With PBEsol+DMFT, we obtain for intermetallic TiRhCuSn (F-43m, no. 216) a calculated band gap E_g of 0.00 eV.
With PET-OMat-S (machine-learned potential), we obtain for MnPSiO (Pmc21) (remark: without LO-TO splitting) a maximum zone-center phonon frequency (no LO-TO splitting) of 983 1/cm.
With AM05, we obtain for Ba4Pd4Li3CdZn4 (R3m) (remark: doubtful: it includes the strain energy of another functional's geometry) an E_f of -0.34 eV/atom.
Calculations on C46H44N6O2 (P-1, no. 2) with SCC-DFTB+LJ (tight binding) yield a calculated minimum direct energy gap of 0.715 eV.
Calculations on Nb2Te9 (C2/c) (on the lattice of V2Te9) with HSE06+D3(BJ) yield a calculated minimum direct energy gap of 0.751 eV.
Calculations on FeSi2C6P6 (P-31m, no. 162) with rVV10 yield a calculated band gap E_g of 0.40 eV.
With r²SCAN, we obtain for 3R-WS2 (under +1.5% shear between [1-100] and [11-20]) (remark: doubtful) a m_e* of 0.57 m0.
Calculations on intermetallic Pd2Au2Al (I4/mmm, no. 139) with PBEsol+DMFT yield a largest persistent d-electron local moment in the paramagnet of 0.008 μB, a highest instantaneous on-site magnetic moment of the d electrons of 0.663 μB and a quasiparticle mass enhancement of 1.009.
With HSE, we obtain for intermetallic Ca2MgRh2 (Immm, no. 71) an E_f of -0.49 eV/atom.
With rev-vdW-DF2, we obtain for the hafnium zirconium platinum sulfide HfZrPtS6 (P3m1, no. 156) a m_e* of 0.59 m0.
Calculations on C8H6S2 (P21/c, no. 14) with evGW@r2SCAN yield a calculated minimum direct energy gap of 5.046 eV.
With PET-OMat-S (machine-learned potential), we obtain for the lithium cobalt oxide Li4Co7O16 (P21, no. 4) a V/N of 9.8 Å^3/atom.
With GGA-PBEsol, we obtain for intermetallic Fe5CoPd2Ni2 (P4/mmm, no. 123) ((001)-plane biaxial strain: +1%) a DOS near E_F (about ±0.2 eV) of 0.874 states/eV per atom, a spin polarization near E_F of -62.19 %, a largest local magnetic moment (spin contribution) of 2.904 μB, an elastic strain energy of 0.478 meV atom⁻¹ and a half-trace of the in-plane stress tensor (compression negative) of 0.877 GPa.
Calculations on intermetallic MnRhZn6 (Fm-3m, no. 225) with WC yield a net magnetization of 0.31 μB per atom.
With GGA-PBEsol, we obtain for intermetallic YAu2InAl (P4/nmm, no. 129) a reflectance at 589 nm of 52.52 %, an optical constant n at 589 nm of 2.571, a 589 nm extinction coefficient of 2.985, an optical constant n at 193 nm of 1.003 and a 193 nm extinction coefficient of 1.834.
Calculations on V5S4 (I4/m) (+2.4% biaxial strain in the (100) plane) with r²SCAN yield a DOS near E_F (about ±0.2 eV) of 0.631 states/eV per atom and a half-trace of the in-plane stress tensor (compression negative) of 4.957 GPa.